Calculated properties

Formula & Symmetry & Method & Remark & Energy of mixing from ZrCl2 and HfCl2 in the Fmm2 structure [meV/atom] \\
\hline
Cl$_{4}$HfZr & #6 & MACE-MPA-0+D3(BJ) (machine-learned potential) & doubtful: it relaxed to a cell whose proportions differ from the given one's by over 8% & -3.818 \\